First-principles data

hexagonal CdS(10-10) surface / the study of adsorption in HSE06+D4 (starting from r2SCAN's structures) / H* adsorption energy ΔE_ads (hybrid DFT, HSE06+D4) 1.13 eV
Rb4ThO4 (space group C2/m, monoclinic) / hybrid DFT (HSE06) / computed Eg^dir 2.53 eV / computed SOC-corrected band gap 2.19 eV